Computed values

compound  symmetry  functional  result
Y2Al3BN6  Cm  DFT-PBEsol  hole conductivity effective mass (directional harmonic mean) 1.391 m₀
Zn₄SnSiO₈  #216  DFT-PBEsol  average electron effective mass 0.23 m₀
La₂CoIn₈  #123  PET-OMat-S (machine-learned potential)  bulk modulus B_0 56 GPa
TaNiP  Pnma  DFT-PBE  net spin moment 0.00 μ_B/atom